Calculated properties

CoCu$_5$Pt$_3$ [Fmm2, orthorhombic] was studied in MACE-MPA-0 (machine-learned potential), where its bulk modulus equals 166 GPa.
Ag$_2$Cu$_3$Pt [Pmmm, orthorhombic] was studied in PBEsol, where its bulk modulus equals 164 GPa.
Within HSE06, PdIn [Pm-3m] is found to have a bulk modulus of 130 GPa.
Within rVV10, Hf4SnS3Se7 [P3m1] is found to have a bulk modulus of 36 GPa.